Relaxed structures from a DFT study of an O vacancy near the interface of amorphous HfO2 on monolayer WS2

They can include metastable forms and reference structures, such as a clean host or a free molecule. Learned potentials proposed many of the starting structures, and made any amorphous part.

A periodic cell (H8Hf46O95S32W16, charge +1, net moment 1 μB), relaxed in r2SCAN+rVV10:
197
Lattice="12.6808 0 0 0 10.9819 0 0 0 19.6542" pbc="T T T"
S 1.351 1.341 1.532
S 4.497 1.345 1.533
S 7.668 1.341 1.497
S 10.867 1.348 1.527
S 6.082 4.084 1.511
S 9.28 4.073 1.506
S 12.457 4.076 1.517
S 1.356 6.83 1.512
S 4.49 6.848 1.545
S 7.671 6.834 1.493
S 10.865 6.82 1.48
S 2.94 9.592 1.524
S 6.087 9.587 1.536
S 9.271 9.592 1.508
S 12.462 9.587 1.488
S 2.923 4.081 1.55
W 9.265 5.918 3.046
W 10.874 8.655 3.037
W 2.923 0.428 3.106
W 6.093 0.432 3.089
W 9.259 0.436 3.065
W 12.446 0.416 3.083
W 1.343 3.165 3.11
W 4.515 3.172 3.1
W 7.68 3.175 3.06
W 10.863 3.181 3.085
W 2.927 5.917 3.101
W 6.098 5.92 3.074
W 12.447 5.916 3.067
W 1.351 8.66 3.07
W 4.513 8.671 3.102
W 7.677 8.658 3.065
S 10.835 1.338 4.64
S 7.68 1.353 4.637
S 6.113 4.095 4.64
S 9.262 4.1 4.628
S 1.339 6.835 4.648
S 7.691 6.833 4.624
S 10.841 6.83 4.6
S 9.281 9.556 4.588
S 12.444 9.553 4.615
S 1.322 1.325 4.661
S 4.515 1.342 4.667
S 2.938 4.09 4.674
S 12.437 4.106 4.652
S 4.525 6.831 4.655
S 2.921 9.57 4.66
S 6.112 9.579 4.658
H 8.996 10.104 6.721
H 11.252 7.448 6.977
O 2.499 2.058 7.241
H 8.993 3.4 7.18
O 11.88 10.675 7.279
O 12.04 2.583 7.359
O 12.125 7.526 7.383
O 9.131 10.784 7.392
H 6.287 5.417 7.451
Hf 10.698 1.205 7.577
O 1.589 4.779 7.625
O 6.692 6.292 7.585
O 3.64 6.633 7.649
O 5.333 3.879 7.825
O 4.308 9.806 7.847
O 8.93 2.807 7.949
O 1.902 9.796 7.982
Hf 3.101 0.538 8.338
O 5.182 1.095 8.3
Hf 1.034 2.869 8.339
Hf 3.595 4.739 8.28
O 11.009 4.994 8.37
Hf 12.646 9.306 8.407
O 7.558 8.978 8.513
Hf 0.101 5.835 8.578
Hf 3.248 8.234 8.649
Hf 6.59 2.591 8.692
Hf 5.972 10.205 8.894
O 1.289 7.527 9.072
O 7.514 0.664 9.328
O 1.05 1.132 9.309
Hf 7.197 7.046 9.28
O 9.102 6.427 9.439
O 10.697 8.842 9.432
Hf 9.094 10.062 9.447
O 10.451 0.723 9.48
O 2.98 3.208 9.597
O 7.486 4.379 9.603
Hf 9.609 4.399 9.634
O 5.286 8.1 9.604
O 0.581 4.269 9.913
O 3.693 5.567 10.171
O 3.168 0.19 10.349
O 0.432 9.73 10.371
O 12.19 6.561 10.475
O 5.953 2.53 10.565
O 11.112 3.188 10.621
O 3.037 8.303 10.786
O 5.786 10.57 10.833
Hf 10.204 7.362 10.945
O 8.43 8.525 10.882
O 8.558 2.626 11.095
O 6.493 6.223 11.111
Hf 1.186 0.549 11.199
Hf 0.873 7.97 11.168
Hf 4.616 6.982 11.313
Hf 10.315 1.555 11.382
Hf 2.954 4.008 11.445
O 10.249 5.354 11.405
O 8.918 10.886 11.422
Hf 7.109 1.062 11.476
Hf 6.847 4.161 11.587
Hf 12.191 4.679 11.642
Hf 4.028 10.192 11.895
O 1.506 5.415 11.998
O 1.803 2.328 12.124
O 12.06 0.745 12.205
O 11.585 8.292 12.163
O 4.882 4.26 12.305
O 5.206 8.607 12.522
O 2.064 10.258 12.531
Hf 8.222 9.271 12.787
O 1.444 7.894 13.05
O 4.527 0.633 13.102
O 6.856 2.441 13.088
O 8.206 4.687 13.059
O 3.721 6.579 13.137
O 9.297 7.463 13.062
O 7.168 10.888 13.253
O 9.931 1.733 13.386
O 12.3 3.556 13.387
O 2.804 4.065 13.716
O 12.179 6.096 13.657
Hf 1.795 6.093 13.997
Hf 11.11 7.834 14.087
Hf 1.341 2.705 14.155
O 6.004 5.985 14.184
Hf 11.515 0.613 14.252
Hf 8.545 3.015 14.313
Hf 8.032 6.293 14.413
Hf 4.975 7.76 14.361
O 7.153 8.325 14.424
Hf 1.529 9.454 14.389
Hf 5.9 0.898 14.49
Hf 4.662 4.484 14.468
O 12.111 9.619 14.462
O 1.296 0.571 14.626
O 3.493 9.133 14.84
O 9.971 6.104 15.142
O 4.781 2.518 15.159
Hf 11.553 4.748 15.233
O 0.951 4.601 15.352
O 1.295 7.565 15.374
O 12.412 2.059 15.478
O 7.754 4.529 15.511
O 3.452 5.894 15.473
O 7.514 1.814 15.575
O 10.124 3.294 15.6
O 10.221 0.516 15.709
O 5.653 10.292 15.682
O 9.891 8.694 15.768
O 2.262 2.59 16.117
O 11.942 6.588 16.373
O 5.197 7.801 16.394
O 7.837 6.928 16.481
O 5.27 4.524 16.613
Hf 7.047 8.895 16.605
O 1.589 9.72 16.62
Hf 1.26 0.784 16.77
Hf 3.868 9.546 16.853
Hf 11.185 2.167 17.148
Hf 4.23 2.503 17.116
Hf 10.115 7.13 17.079
O 8.064 10.544 17.053
O 3.312 0.556 17.299
Hf 1.229 4.019 17.328
O 11.823 4.158 17.252
Hf 7.196 5.069 17.347
Hf 0.79 7.767 17.252
Hf 10.232 10.204 17.252
O 12.054 0.194 17.367
Hf 7.71 1.553 17.536
Hf 3.8 6.054 17.454
O 1.6 5.966 17.84
O 3.013 7.962 17.803
O 5.767 1.581 17.947
O 11.554 8.515 17.871
O 3.234 4.048 18.049
O 0.551 2.254 18.085
O 7.847 3.435 18.145
O 9.709 1.219 18.178
O 9.15 5.69 18.239
O 8.905 8.554 18.19
O 5.622 9.463 18.153
O 5.667 6.094 18.521
H 5.798 10.326 18.558
H 9.544 4.938 18.697
H 5.843 6.83 19.119
H 8.831 8.47 19.148

A periodic cell (H8Hf46O95S32W16, charge +2), relaxed in r2SCAN+rVV10:
197
Lattice="12.6808 0 0 0 10.9819 0 0 0 19.6542" pbc="T T T"
S 1.398 1.347 1.53
S 7.71 1.346 1.491
S 4.542 1.351 1.534
S 10.913 1.353 1.521
S 6.125 4.089 1.512
S 9.327 4.079 1.5
S 12.506 4.082 1.517
S 1.402 6.835 1.518
S 7.715 6.837 1.489
S 10.912 6.823 1.478
S 2.985 9.598 1.526
S 6.131 9.591 1.533
S 9.318 9.593 1.502
S 12.511 9.588 1.486
S 2.97 4.088 1.556
S 4.532 6.858 1.552
W 9.31 5.923 3.043
W 10.919 8.66 3.033
W 2.969 0.434 3.106
W 6.138 0.436 3.086
W 9.303 0.439 3.056
W 12.491 0.419 3.077
W 1.388 3.17 3.111
W 4.562 3.176 3.103
W 7.726 3.18 3.055
W 10.908 3.186 3.081
W 2.972 5.923 3.107
W 6.144 5.925 3.074
W 12.493 5.92 3.068
W 1.397 8.666 3.074
W 4.559 8.68 3.104
W 7.722 8.663 3.06
S 10.877 1.339 4.633
S 7.727 1.358 4.631
S 6.163 4.1 4.638
S 9.307 4.104 4.624
S 7.738 6.839 4.621
S 10.886 6.837 4.599
S 9.326 9.562 4.582
S 12.486 9.56 4.614
S 1.363 1.328 4.654
S 4.562 1.345 4.667
S 2.985 4.094 4.68
S 12.479 4.108 4.652
S 1.383 6.841 4.652
S 4.575 6.839 4.655
S 2.966 9.579 4.664
S 6.161 9.585 4.657
H 8.869 10.145 6.708
H 11.306 7.411 6.962
O 2.485 1.963 7.236
H 8.956 3.385 7.198
O 11.914 10.64 7.341
O 12.082 2.537 7.394
H 6.307 5.364 7.39
O 12.146 7.476 7.436
O 9.129 10.792 7.374
Hf 10.72 1.177 7.541
O 6.656 6.255 7.559
O 3.622 6.616 7.569
O 1.571 4.717 7.65
O 5.334 3.821 7.789
O 4.315 9.714 7.877
O 8.914 2.807 7.981
O 1.909 9.705 8.036
Hf 3.606 4.728 8.185
Hf 3.104 0.444 8.332
O 5.159 1.029 8.341
Hf 1.082 2.802 8.353
O 11.05 4.897 8.436
O 7.494 8.993 8.418
Hf 12.651 9.26 8.471
Hf 0.098 5.792 8.595
Hf 6.562 2.549 8.713
Hf 3.267 8.139 8.701
Hf 5.947 10.151 8.954
O 1.31 7.447 9.133
Hf 7.182 7.042 9.233
O 7.468 0.648 9.339
O 10.441 0.731 9.448
O 1.168 1.078 9.371
O 9.089 6.385 9.388
Hf 9.055 10.084 9.41
O 3.028 3.199 9.536
O 10.659 8.851 9.453
O 7.437 4.353 9.623
Hf 9.571 4.371 9.656
O 5.267 8.024 9.651
O 0.723 4.222 10.066
O 3.6 5.615 10.058
O 3.317 0.068 10.348
O 12.101 6.534 10.44
O 0.474 9.66 10.442
O 5.945 2.485 10.602
O 11.104 3.206 10.659
O 8.288 8.481 10.732
Hf 10.096 7.404 10.926
O 3.063 8.231 10.895
O 6.065 10.297 11.001
O 8.565 2.614 11.09
O 6.551 6.246 11.128
Hf 0.858 7.839 11.201
Hf 1.204 0.489 11.261
Hf 2.701 4.051 11.298
Hf 10.316 1.518 11.361
O 10.169 5.386 11.441
Hf 4.599 6.784 11.355
O 8.919 10.859 11.382
Hf 7.158 1.069 11.514
Hf 6.798 4.165 11.587
Hf 12.101 4.72 11.672
Hf 4.041 10.069 11.891
O 1.409 5.616 11.98
O 1.801 2.318 12.128
O 11.509 8.247 12.141
O 12.072 0.739 12.193
O 4.789 4.462 12.172
Hf 7.426 9.078 12.526
O 5.376 8.483 12.552
O 2.165 10.316 12.616
O 4.708 0.546 12.995
O 9.104 7.71 13.04
O 6.843 2.458 13.099
O 8.164 4.71 13.06
O 1.354 7.98 13.098
O 3.628 6.673 13.153
O 7.302 10.858 13.329
O 9.949 1.772 13.369
O 12.305 3.606 13.395
O 2.728 4.154 13.644
O 12.132 6.148 13.708
Hf 1.726 6.158 14.016
Hf 11.003 7.874 14.04
Hf 1.328 2.761 14.164
O 5.953 5.949 14.153
Hf 11.533 0.707 14.272
Hf 8.546 3.054 14.313
Hf 4.593 4.481 14.419
Hf 7.982 6.325 14.416
Hf 1.468 9.496 14.432
O 12.023 9.668 14.393
Hf 5.922 0.902 14.498
Hf 4.875 7.69 14.465
O 6.997 8.292 14.473
O 1.209 0.612 14.629
O 3.459 9.149 14.846
O 4.722 2.503 15.082
O 9.939 6.177 15.087
Hf 11.529 4.803 15.289
O 0.933 4.654 15.377
O 1.232 7.602 15.418
O 12.4 2.151 15.505
O 7.758 4.567 15.512
O 3.456 5.961 15.453
O 7.5 1.862 15.575
O 10.108 3.343 15.612
O 10.203 0.559 15.678
O 9.855 8.739 15.742
O 5.607 10.31 15.694
O 2.247 2.635 16.105
O 11.89 6.575 16.467
O 7.796 6.958 16.48
O 5.136 7.787 16.467
O 5.239 4.512 16.553
Hf 6.999 8.927 16.631
O 1.545 9.764 16.627
Hf 1.238 0.836 16.788
Hf 3.822 9.592 16.872
O 8.027 10.579 17.015
Hf 4.219 2.554 17.082
Hf 10.062 7.188 17.075
Hf 11.165 2.207 17.173
Hf 10.196 10.248 17.227
O 12.025 0.243 17.342
O 3.283 0.593 17.289
O 11.806 4.177 17.296
Hf 7.173 5.08 17.344
Hf 0.744 7.798 17.294
Hf 1.211 4.052 17.353
Hf 7.684 1.579 17.54
Hf 3.769 6.104 17.464
O 2.954 8.007 17.819
O 5.736 1.612 17.917
O 1.584 5.998 17.854
O 11.499 8.58 17.856
O 3.222 4.085 18.032
O 0.551 2.279 18.108
O 7.829 3.456 18.145
O 9.681 1.233 18.167
O 9.121 5.713 18.207
O 8.847 8.601 18.179
O 5.575 9.512 18.161
O 5.627 6.043 18.521
H 5.745 10.376 18.567
H 9.529 4.99 18.699
H 8.79 8.556 19.143
H 5.8 6.684 19.222

A periodic cell (H8Hf46O95S32W16, charge +2), relaxed in r2SCAN+rVV10:
197
Lattice="12.6808 0 0 0 10.9819 0 0 0 19.6542" pbc="T T T"
S 1.394 1.397 1.525
S 4.538 1.402 1.527
S 7.707 1.396 1.487
S 10.909 1.403 1.517
S 2.966 4.137 1.55
S 6.123 4.136 1.508
S 9.323 4.126 1.499
S 12.5 4.13 1.514
S 1.397 6.883 1.51
S 4.529 6.907 1.543
S 7.712 6.884 1.483
S 10.907 6.87 1.472
S 2.981 9.648 1.517
S 6.127 9.643 1.525
S 9.314 9.644 1.492
S 12.507 9.638 1.478
W 9.306 5.971 3.039
W 10.915 8.708 3.024
W 2.965 0.483 3.099
W 6.135 0.486 3.08
W 9.299 0.487 3.05
W 12.487 0.468 3.071
W 1.384 3.22 3.106
W 4.558 3.225 3.098
W 7.723 3.228 3.053
W 10.904 3.234 3.08
W 2.969 5.973 3.1
W 6.14 5.974 3.068
W 12.488 5.969 3.063
W 1.393 8.715 3.065
W 4.555 8.729 3.095
W 7.718 8.712 3.051
S 1.36 1.377 4.648
S 7.724 1.405 4.627
S 10.874 1.383 4.631
S 6.158 4.151 4.634
S 9.303 4.153 4.623
S 12.476 4.158 4.649
S 1.38 6.891 4.645
S 4.571 6.89 4.648
S 7.733 6.89 4.615
S 10.882 6.887 4.593
S 6.157 9.633 4.648
S 9.322 9.609 4.572
S 12.482 9.607 4.606
S 4.558 1.394 4.661
S 2.982 4.144 4.674
S 2.962 9.628 4.655
H 8.881 10.136 6.708
H 11.321 7.396 6.957
O 2.498 1.945 7.235
H 8.969 3.372 7.199
O 11.923 10.626 7.343
O 12.097 2.523 7.394
H 6.322 5.347 7.387
O 12.159 7.46 7.435
O 9.139 10.781 7.375
Hf 10.731 1.166 7.543
O 6.673 6.238 7.556
O 3.637 6.598 7.567
O 1.583 4.7 7.651
O 5.347 3.802 7.787
O 4.327 9.695 7.877
O 8.929 2.792 7.98
O 1.92 9.687 8.034
Hf 3.619 4.71 8.184
Hf 3.116 0.425 8.331
O 5.171 1.01 8.339
Hf 1.096 2.785 8.354
O 11.062 4.881 8.436
O 7.507 8.976 8.417
Hf 12.662 9.244 8.47
Hf 0.11 5.775 8.594
Hf 6.574 2.531 8.712
Hf 3.279 8.121 8.7
Hf 5.959 10.134 8.953
O 1.323 7.429 9.133
Hf 7.194 7.025 9.232
O 7.479 0.631 9.339
O 10.452 0.717 9.449
O 1.18 1.06 9.37
O 9.101 6.368 9.388
Hf 9.067 10.068 9.41
O 3.041 3.181 9.536
O 10.67 8.834 9.452
O 7.449 4.335 9.623
O 5.279 8.006 9.649
Hf 9.584 4.354 9.656
O 0.734 4.205 10.066
O 3.612 5.598 10.056
O 3.329 0.05 10.347
O 12.113 6.517 10.439
O 0.485 9.642 10.441
O 5.956 2.467 10.601
O 11.115 3.189 10.66
O 8.3 8.464 10.732
Hf 10.108 7.387 10.926
O 3.075 8.213 10.894
O 6.077 10.279 11
O 8.577 2.596 11.092
O 6.564 6.228 11.126
Hf 0.871 7.822 11.2
Hf 1.216 0.471 11.26
Hf 2.713 4.033 11.298
Hf 10.328 1.501 11.362
O 10.181 5.37 11.441
Hf 4.611 6.766 11.354
O 8.931 10.842 11.381
Hf 7.169 1.051 11.514
Hf 6.81 4.147 11.587
Hf 12.113 4.703 11.672
Hf 4.053 10.051 11.89
O 1.422 5.598 11.98
O 1.813 2.3 12.127
O 11.521 8.23 12.141
O 12.084 0.722 12.194
O 4.8 4.444 12.171
Hf 7.438 9.06 12.526
O 5.387 8.465 12.551
O 2.177 10.298 12.615
O 4.72 0.527 12.995
O 9.116 7.692 13.039
O 6.854 2.44 13.099
O 8.176 4.692 13.06
O 1.366 7.962 13.097
O 3.64 6.655 13.152
O 7.314 10.839 13.328
O 9.96 1.753 13.37
O 12.316 3.588 13.394
O 2.74 4.135 13.644
O 12.144 6.13 13.708
Hf 1.738 6.14 14.016
Hf 11.015 7.855 14.04
Hf 1.339 2.743 14.163
O 5.965 5.93 14.152
Hf 11.544 0.688 14.272
Hf 8.557 3.035 14.314
Hf 4.605 4.462 14.419
Hf 7.993 6.306 14.416
Hf 1.48 9.477 14.431
O 12.034 9.649 14.393
Hf 5.934 0.884 14.498
Hf 4.886 7.671 14.464
O 7.009 8.273 14.472
O 1.221 0.593 14.628
O 3.471 9.13 14.846
O 4.734 2.485 15.082
O 9.951 6.159 15.087
Hf 11.541 4.784 15.288
O 0.945 4.636 15.376
O 1.244 7.584 15.418
O 12.412 2.132 15.504
O 7.769 4.549 15.513
O 3.467 5.941 15.452
O 7.512 1.843 15.575
O 10.12 3.325 15.612
O 10.215 0.54 15.68
O 9.867 8.72 15.743
O 5.62 10.292 15.694
O 2.258 2.615 16.104
O 11.902 6.556 16.466
O 7.808 6.939 16.479
O 5.148 7.768 16.466
O 5.25 4.494 16.553
Hf 7.011 8.908 16.63
O 1.557 9.746 16.627
Hf 1.249 0.817 16.787
Hf 3.834 9.573 16.872
O 8.039 10.56 17.017
Hf 4.231 2.534 17.082
Hf 10.075 7.17 17.074
Hf 11.177 2.188 17.172
Hf 10.208 10.23 17.229
O 12.037 0.224 17.343
O 3.295 0.574 17.289
O 11.818 4.159 17.295
Hf 7.183 5.062 17.343
Hf 0.756 7.779 17.294
Hf 1.223 4.033 17.352
Hf 7.695 1.561 17.54
Hf 3.78 6.085 17.463
O 2.966 7.988 17.818
O 5.748 1.593 17.917
O 1.597 5.978 17.854
O 11.512 8.562 17.856
O 3.233 4.065 18.031
O 0.562 2.261 18.107
O 7.841 3.439 18.144
O 9.692 1.215 18.167
O 9.131 5.697 18.208
O 8.861 8.582 18.18
O 5.588 9.488 18.161
O 5.636 6.025 18.522
H 5.759 10.349 18.572
H 9.538 4.974 18.7
H 8.797 8.524 19.142
H 5.807 6.669 19.222

A periodic cell (H8Hf46O95S32W16), relaxed in r2SCAN+rVV10:
197
Lattice="12.6808 0 0 0 10.9819 0 0 0 19.6542" pbc="T T T"
S 7.644 1.392 1.277
S 10.879 6.867 1.442
S 1.364 1.402 1.509
S 4.516 1.407 1.518
S 10.858 1.384 1.536
S 2.938 4.138 1.534
S 6.12 4.136 1.505
S 9.284 4.126 1.494
S 12.457 4.123 1.508
S 1.367 6.877 1.497
S 4.504 6.916 1.517
S 7.694 6.914 1.458
S 12.499 9.631 1.462
S 2.956 9.65 1.497
S 6.104 9.677 1.516
S 9.31 9.69 1.49
W 9.096 0.607 3.031
W 7.699 3.093 3.031
W 6.13 6.011 3.043
W 9.271 6.006 3.024
W 1.376 8.712 3.05
W 7.7 8.735 3.025
W 10.932 8.69 3.009
W 12.487 0.44 3.058
W 2.926 0.479 3.081
W 6.201 0.561 3.053
W 1.354 3.224 3.096
W 4.532 3.235 3.078
W 10.866 3.232 3.078
W 2.949 5.972 3.081
W 12.447 5.967 3.051
W 4.518 8.737 3.073
S 9.306 9.668 4.522
S 1.334 1.381 4.64
S 4.545 1.398 4.628
S 10.818 1.36 4.623
S 6.158 4.152 4.592
S 9.245 4.152 4.604
S 12.439 4.156 4.639
S 1.357 6.884 4.625
S 4.552 6.899 4.626
S 7.709 6.927 4.595
S 10.851 6.89 4.596
S 2.943 9.629 4.64
S 12.476 9.598 4.596
S 6.136 9.668 4.614
S 2.964 4.149 4.66
S 7.658 1.431 4.778
H 8.898 10.136 6.655
H 11.46 7.405 6.792
H 8.918 3.352 7.173
O 2.498 1.958 7.264
H 6.325 5.364 7.329
O 12.074 2.54 7.445
O 12.196 7.472 7.423
O 9.166 10.722 7.378
O 11.952 10.652 7.364
Hf 10.721 1.166 7.467
O 6.651 6.242 7.58
O 3.636 6.596 7.594
O 1.576 4.702 7.672
O 5.343 3.797 7.809
O 4.326 9.697 7.899
O 8.906 2.819 7.989
O 1.924 9.69 8.063
Hf 3.616 4.705 8.182
Hf 3.118 0.433 8.341
O 5.167 1.013 8.366
Hf 1.086 2.788 8.369
O 11.064 4.894 8.448
O 7.502 8.966 8.436
Hf 12.662 9.251 8.468
Hf 0.106 5.791 8.583
Hf 6.582 2.532 8.705
Hf 3.278 8.123 8.716
Hf 5.963 10.135 8.959
Hf 7.191 7.02 9.242
O 1.326 7.427 9.155
O 7.481 0.622 9.337
O 10.422 0.743 9.411
O 1.184 1.064 9.388
O 9.099 6.37 9.393
Hf 9.075 10.071 9.392
O 10.681 8.837 9.464
O 3.043 3.185 9.552
O 7.441 4.347 9.637
Hf 9.578 4.351 9.645
O 5.278 8 9.667
O 0.741 4.205 10.087
O 3.612 5.596 10.069
O 3.327 0.06 10.365
O 12.106 6.521 10.438
O 0.486 9.644 10.451
O 5.971 2.461 10.609
O 11.114 3.199 10.657
O 8.303 8.467 10.745
Hf 10.105 7.39 10.93
O 3.077 8.217 10.908
O 6.075 10.283 11.008
O 8.579 2.597 11.08
O 6.569 6.23 11.15
Hf 0.864 7.822 11.21
Hf 1.22 0.469 11.269
Hf 10.33 1.5 11.337
Hf 2.696 4.043 11.299
O 10.171 5.373 11.446
Hf 4.613 6.763 11.361
O 8.941 10.848 11.379
Hf 7.183 1.046 11.518
Hf 6.817 4.14 11.599
Hf 12.103 4.712 11.671
Hf 4.057 10.056 11.903
O 1.41 5.617 11.987
O 1.812 2.3 12.138
O 12.079 0.723 12.186
O 4.807 4.436 12.182
O 11.518 8.226 12.151
Hf 7.435 9.05 12.538
O 5.386 8.466 12.558
O 2.18 10.302 12.628
O 4.726 0.506 13.032
O 9.113 7.687 13.05
O 6.869 2.417 13.114
O 8.174 4.673 13.08
O 1.369 7.971 13.105
O 3.638 6.653 13.155
O 7.32 10.828 13.34
O 9.959 1.768 13.356
O 12.315 3.601 13.391
O 2.727 4.147 13.643
O 12.14 6.139 13.719
Hf 1.732 6.15 14.025
Hf 11.007 7.858 14.056
Hf 1.329 2.751 14.166
O 5.961 5.932 14.151
Hf 11.532 0.696 14.267
Hf 8.545 3.01 14.36
Hf 4.597 4.471 14.419
Hf 7.99 6.297 14.426
Hf 1.478 9.485 14.443
O 12.034 9.652 14.389
Hf 5.953 0.881 14.532
Hf 4.882 7.673 14.473
O 7.006 8.265 14.481
O 1.215 0.602 14.629
O 3.469 9.135 14.861
O 4.731 2.488 15.065
O 9.946 6.154 15.096
Hf 11.535 4.792 15.297
O 0.939 4.648 15.382
O 1.233 7.595 15.425
O 12.396 2.145 15.495
O 7.758 4.547 15.523
O 3.457 5.953 15.453
O 10.19 0.509 15.642
O 7.51 1.829 15.635
O 10.122 3.326 15.621
O 9.858 8.708 15.743
O 5.622 10.283 15.722
O 2.243 2.63 16.099
O 5.241 4.502 16.533
O 11.895 6.569 16.471
O 7.812 6.932 16.488
O 5.145 7.752 16.461
O 1.55 9.756 16.631
Hf 7.016 8.894 16.665
Hf 1.244 0.828 16.783
Hf 3.844 9.59 16.889
O 8.032 10.557 17.021
Hf 4.218 2.565 17.07
Hf 10.071 7.174 17.1
Hf 11.175 2.203 17.182
Hf 10.196 10.24 17.223
O 12.03 0.236 17.307
O 3.287 0.583 17.268
O 11.815 4.174 17.297
Hf 0.751 7.796 17.307
Hf 1.217 4.051 17.361
Hf 7.188 5.056 17.363
Hf 3.781 6.104 17.471
Hf 7.662 1.53 17.657
O 1.589 5.996 17.848
O 2.959 8.002 17.809
O 11.507 8.58 17.846
O 5.704 1.641 17.909
O 3.223 4.09 18.02
O 9.706 1.202 18.142
O 0.552 2.269 18.094
O 7.867 3.427 18.118
O 9.126 5.691 18.21
O 8.859 8.586 18.189
O 5.592 9.403 18.174
O 5.635 6.007 18.511
H 9.505 5.033 18.809
H 5.783 10.037 18.88
H 8.83 8.633 19.16
H 5.767 6.497 19.335

A periodic cell (H8Hf46O95S32W16), relaxed in r2SCAN+rVV10:
197
Lattice="12.6808 0 0 0 10.9819 0 0 0 19.6542" pbc="T T T"
S 1.365 1.374 1.53
S 4.512 1.378 1.535
S 7.681 1.374 1.5
S 10.88 1.379 1.525
S 6.095 4.117 1.515
S 9.293 4.103 1.507
S 12.471 4.107 1.517
S 10.878 6.849 1.479
S 1.372 6.859 1.514
S 4.505 6.878 1.548
S 7.684 6.863 1.493
S 2.956 9.623 1.523
S 6.101 9.62 1.536
S 9.288 9.629 1.506
S 12.478 9.618 1.486
S 2.939 4.114 1.554
W 9.279 5.949 3.046
W 10.889 8.686 3.035
W 12.459 0.447 3.08
W 2.937 0.46 3.105
W 6.107 0.464 3.091
W 9.274 0.468 3.066
W 1.357 3.197 3.11
W 4.529 3.204 3.104
W 7.694 3.206 3.063
W 10.877 3.211 3.086
W 2.942 5.949 3.106
W 12.461 5.946 3.067
W 6.112 5.952 3.077
W 1.366 8.691 3.069
W 4.528 8.702 3.103
W 7.693 8.691 3.063
S 7.695 1.384 4.64
S 10.85 1.367 4.639
S 6.127 4.127 4.644
S 9.277 4.131 4.63
S 1.352 6.868 4.65
S 7.707 6.866 4.624
S 10.855 6.862 4.599
S 9.299 9.587 4.585
S 12.458 9.584 4.613
S 1.335 1.356 4.659
S 4.528 1.373 4.669
S 2.95 4.12 4.678
S 12.45 4.136 4.652
S 4.54 6.864 4.659
S 2.934 9.602 4.66
S 6.128 9.61 4.659
H 9.026 10.087 6.726
H 11.213 7.441 7.02
O 2.48 2.052 7.241
H 8.969 3.413 7.183
O 11.864 10.671 7.273
O 12.023 2.587 7.352
H 6.269 5.424 7.431
O 12.107 7.522 7.376
O 9.116 10.779 7.391
Hf 10.689 1.202 7.576
O 1.577 4.772 7.622
O 6.691 6.294 7.552
O 3.632 6.615 7.65
O 5.315 3.872 7.816
O 4.305 9.8 7.839
O 8.9 2.817 7.949
O 1.898 9.796 7.968
Hf 3.096 0.535 8.335
O 5.177 1.091 8.281
Hf 1.015 2.863 8.35
Hf 3.578 4.722 8.295
O 10.982 5.013 8.359
Hf 12.641 9.297 8.406
Hf 0.088 5.83 8.581
Hf 3.242 8.226 8.639
O 7.564 8.948 8.554
Hf 6.581 2.59 8.688
Hf 5.974 10.192 8.883
O 1.28 7.525 9.055
O 7.496 0.66 9.308
O 1.001 1.122 9.305
Hf 7.17 6.996 9.283
O 10.707 8.851 9.425
O 10.446 0.731 9.475
O 9.096 6.464 9.458
Hf 9.093 10.051 9.461
O 2.956 3.188 9.6
Hf 9.585 4.434 9.637
O 7.446 4.451 9.582
O 5.278 8.078 9.589
O 0.563 4.266 9.905
O 3.696 5.539 10.182
O 3.132 0.199 10.336
O 0.423 9.714 10.36
O 5.934 2.541 10.549
O 12.192 6.557 10.468
O 11.095 3.222 10.591
O 3.032 8.296 10.763
O 5.754 10.58 10.805
O 8.507 8.58 10.946
O 8.526 2.671 11.022
Hf 10.221 7.379 10.975
O 6.469 6.235 11.137
Hf 1.131 0.533 11.196
Hf 0.874 7.958 11.184
Hf 10.288 1.607 11.341
Hf 4.587 6.979 11.324
O 10.239 5.365 11.412
O 8.891 10.943 11.387
Hf 7.08 1.056 11.468
Hf 2.941 3.976 11.47
Hf 6.827 4.17 11.582
Hf 12.189 4.686 11.659
Hf 4.005 10.207 11.879
O 1.518 5.405 11.982
O 1.762 2.299 12.108
O 12.001 0.746 12.216
O 11.637 8.281 12.168
O 4.874 4.246 12.314
O 5.158 8.617 12.507
O 2.035 10.24 12.499
Hf 8.409 9.378 12.861
O 1.503 7.875 13.044
O 4.549 0.65 13.06
O 6.847 2.444 13.066
O 8.18 4.704 13.054
O 9.318 7.47 13.082
O 3.753 6.54 13.177
O 7.165 10.884 13.243
O 9.765 1.698 13.319
O 12.272 3.556 13.377
O 12.183 6.104 13.617
O 2.779 4.006 13.708
Hf 1.795 6.063 14.002
Hf 11.078 0.28 14.095
Hf 11.107 7.873 14.12
Hf 1.303 2.584 14.163
O 6.008 5.979 14.228
Hf 8.508 3.038 14.31
Hf 8.038 6.316 14.414
Hf 5.03 7.781 14.351
O 7.189 8.349 14.426
Hf 1.586 9.454 14.394
Hf 5.893 0.895 14.483
Hf 4.632 4.476 14.472
O 12.199 9.586 14.537
O 1.703 0.542 14.688
O 3.534 9.108 14.856
O 9.966 6.116 15.15
O 4.783 2.51 15.167
Hf 11.55 4.751 15.165
O 0.925 4.563 15.331
O 12.443 1.783 15.396
O 1.358 7.538 15.376
O 10.16 3.258 15.49
O 7.775 4.541 15.53
O 3.408 5.809 15.508
O 7.508 1.808 15.572
O 5.677 10.303 15.69
O 10.17 0.515 15.798
O 9.9 8.708 15.854
O 2.257 2.599 16.136
O 11.955 6.616 16.314
O 5.226 7.807 16.386
O 7.843 6.936 16.494
O 5.27 4.511 16.636
Hf 7.064 8.899 16.61
Hf 1.252 0.731 16.735
O 1.608 9.675 16.652
Hf 3.875 9.52 16.867
Hf 11.204 2.104 17.043
Hf 4.212 2.47 17.125
Hf 10.139 7.106 17.101
O 11.804 4.122 17.168
Hf 0.803 7.741 17.243
O 8.058 10.537 17.161
O 3.318 0.536 17.325
Hf 1.209 3.992 17.305
O 12.044 0.127 17.433
Hf 7.181 5.079 17.351
Hf 10.236 10.186 17.357
Hf 7.723 1.565 17.538
Hf 3.784 5.998 17.469
O 3.041 7.921 17.819
O 1.583 5.938 17.853
O 11.574 8.445 17.939
O 5.777 1.574 17.953
O 0.515 2.232 18.037
O 3.224 4.016 18.079
O 9.725 1.27 18.195
O 7.813 3.449 18.171
O 8.926 8.517 18.247
O 5.628 9.451 18.165
O 9.154 5.673 18.254
O 5.658 6.116 18.534
H 5.813 10.325 18.542
H 9.531 4.882 18.657
H 5.817 6.93 19.027
H 8.822 8.339 19.187
